Simulation summary

- Mg2Pd6H (Fm-3m, cubic): r2SCAN meta-GGA ⟨q_Bader⟩(Mg) 1.62 e, ⟨q_Bader⟩(Pd) -0.53 e, ⟨q_Bader⟩(H) -0.08 e